First-principles data

According to r²SCAN, La3Cu2Si4 [#12] has a mean Bader basin volume V_Bader of La of 22.5 Å3, a mean Bader basin volume V_Bader of Cu of 17.7 Å3 and a mean Bader basin volume V_Bader of Si of 22.6 Å3.
According to r2SCAN+rVV10, Hf2SbSe2 [#166] has a mean Bader basin volume V_Bader of Hf of 14.5 Å3, a mean Bader basin volume V_Bader of Sb of 30.9 Å3 and a mean Bader basin volume V_Bader of Se of 32.3 Å3.
At the r²SCAN level, La4In2S [C2/m] shows a mean Bader basin volume V_Bader of La of 29.3 Å3, a mean Bader basin volume V_Bader of In of 40.7 Å3 and a mean Bader basin volume V_Bader of S of 27.7 Å3.
At the r2SCAN+rVV10 level, C3H5CuN4S [#14] shows a mean Bader basin volume V_Bader of Cu of 13.7 Å3, a mean Bader basin volume V_Bader of C of 8.6 Å3, a mean Bader basin volume V_Bader of N of 11.6 Å3, a mean Bader basin volume V_Bader of H of 6.5 Å3 and a mean Bader basin volume V_Bader of S of 23.0 Å3.
According to r2SCAN+rVV10, BPN3H9 [#14] has a mean Bader basin volume V_Bader of B of 3.9 Å3, a mean Bader basin volume V_Bader of P of 8.7 Å3, a mean Bader basin volume V_Bader of N of 18.0 Å3 and a mean Bader basin volume V_Bader of H of 6.2 Å3.
According to r2SCAN+rVV10, elemental selenium [#12] has a mean Bader basin volume V_Bader of Se of 25.5 Å3.
At the r²SCAN level, LaPd6Si4 [#187] shows a mean Bader basin volume V_Bader of La of 19.9 Å3, a mean Bader basin volume V_Bader of Pd of 17.0 Å3 and a mean Bader basin volume V_Bader of Si of 12.9 Å3.
According to r²SCAN, Sr2Ir2O7 [#227] has a mean Bader basin volume V_Bader of Sr of 15.4 Å3, a mean Bader basin volume V_Bader of Ir of 11.7 Å3 and a mean Bader basin volume V_Bader of O of 12.5 Å3.